When ScAg8In2 [C2/m] is calculated with DFT-r2SCAN, the resistivity times mean free path along worst axis is 21.5 ×10⁻¹⁶ Ω m².
We ran DFT-r2SCAN on Y2Mg17 [R-3m] and found that its colour CIELAB (L*) is 90, its colour CIELAB (a*) is 0.00, its colour CIELAB (b*) is -1 and its colour CIELAB (C*) is 1.
We ran r2SCAN+U+rVV10 on Tl3Mn2PdCl9 [P-3m1] and found that its mean Bader basin volume (Tl) is 30.5 Å³, its mean Bader basin volume (Mn) is 10.5 Å³, its mean Bader basin volume (Pd) is 15.1 Å³ and its mean Bader basin volume (Cl) is 26.6 Å³.
We ran DFT-r2SCAN on YAgIn [Pnma] and found that its plasma frequency is 3.70 eV, its rms Fermi velocity is 5.22 ×10⁵ m/s, its resistivity times mean free path is 19.5 ×10⁻¹⁶ Ω m², its lowest plasma frequency is 3.18 eV, its highest plasma frequency is 4.00 eV and its resistivity times mean free path along best axis is 16.6 ×10⁻¹⁶ Ω m².